DFT results

r2SCAN run on Al1 In1 Pt4 Sc2 (P-3m1, trigonal) finished: field gradient Vzz (Sc) = -1.88 ×10²¹ V/m², field gradient's asymmetry (Sc) = 0.00, quadrupole coupling size (Sc) = 10.0 MHz, highest NQR line (Sc) = 2.14 MHz, field gradient Vzz (In) = 15.4 ×10²¹ V/m², field gradient's asymmetry (In) = 0.00
r2SCAN run on Ni9 Sc1 Zn2 (P4/mmm, tetragonal) finished: volume = 11 Å³ per atom
r2SCAN+rVV10 run on BaAg2(CO3)2 (P-3) finished: electrons per atom (filled shells, Ag 4d) = 9.9, band centre from the valence band top (filled shells, Ag 4d) = -1.78 eV, electrons per atom (filled shells, Ba 5p) = 5.9, band centre from the valence band top (filled shells, Ba 5p) = -11.10 eV, electrons per atom (filled shells, C 2p) = 1.4, band centre from the valence band top (filled shells, C 2p) = -6.48 eV
r2SCAN+rVV10 run on Mn1 Ni1 Se4 (P2/m, monoclinic) finished: volume = 20 Å³ per atom